Crystal & Space group & Case & Method & Result \\
\hline
layered lithium nickel oxide & #166 & under an applied pressure of 2 GPa & DFT-r2SCAN & atomic volume 8.2 Å^3/atom \\
SbSe2 & #12 & - & HSE06+D3 & a-axis length 11.32 angstrom; lattice constant b 4.023 angstrom; c lattice constant 8.024 angstrom; crystal density 5.439 g/cm^3; mean distance to the closest neighbouring atom 2.499 angstrom; cell angle beta (conventional cell) 110.8 deg \\
zinc diarsenide (ZnAs2) & #205 & - & DFT-r2SCAN & density of electronic states g(E) within roughly 0.4 eV on either side of the Fermi level 0.507 states/eV per atom \\
VSeSN3Cl2 & #2 & - & PBEsol+DMFT & largest lasting magnetic moment of any d shell in the paramagnetic regime 0.000 Bohr magnetons; largest instantaneous d-shell moment m_inst 1.595 Bohr magnetons \\